First-principles data

Compound, Symmetry, Method, Result
Rh3SiB, "P21/m, #11", r2SCAN, Rh-4d N(E_F) per eV per Rh atom 0.71; Si-3p N(E_F) per eV per Si atom 0.19; B-2p N(E_F) per eV per B atom 0.11
La4PdSn, "P21/m, #11", r2SCAN, La-5d N(E_F) per eV per La atom 1.13; La-4f N(E_F) per eV per La atom 0.11; Pd-4d N(E_F) per eV per Pd atom 0.19; Sn-5s N(E_F) per eV per Sn atom 0.030; Sn-5p N(E_F) per eV per Sn atom 0.28